Calculated properties

Compound; Case; Method; Remark; Result
adsorbed SiCl4 on tetragonal WSi2(112) (Si termination, 2.4 O/nm² preadsorbed); 1.24 nm² cell; rev-vdW-DF2; the layer rearranges into a lower form than its reference; largest Cl-Si bond length inside the adsorbate 2.04 Å
SiHCl3 on Si-terminated NiSi2(111) with a preadsorbed CH2CHCH2 density of 5.2 × 10¹⁴ cm⁻²; 1.15 nm² cell; rev-vdW-DF2; "the surface itself rearranges; the layer has a lower arrangement that the search missed; the search may have missed a lower arrangement of the layer"; "largest Cl-Si bond length inside the adsorbate 2.05 Å; length of the Si–H bond in the adsorbed state 1.48 Å"